Computed values

r2SCAN meta-GGA run on amorphous InGaZnO4 (cooled at 270 K/ps), O atom (of those within 4 Å) whose 1s level changes most at an O vacancy (charge 0) (remark: such values missed their lab check; a learned potential made the glass; some sites may ionize in a larger cell; some sites aren't minima in HSE06; some sites include a lasting rearrangement of the glass) finished: mean absolute nuclear quadrupole coupling constant C_Q of oxygen-17 across 32 sites = 3.65 MHz, minimum magnitude of the ¹⁷O quadrupolar coupling constant C_Q over 32 sites = 1.28 MHz, maximum magnitude of the ¹⁷O quadrupolar coupling constant C_Q over 32 sites = 5.96 MHz, 1σ spread in the magnitude of C_Q(¹⁷O) across 32 sites = 1.36 MHz, mean absolute ¹⁷O NQCC (C_Q) for the 3 sites with a first coordination shell of 2 Ga and 1 Zn = 4.49 MHz, size of the quadrupole coupling C_Q of ¹⁷O (mean over the 3 sites where it's bonded to 2 In, 1 Ga and 1 Zn) = 2.48 MHz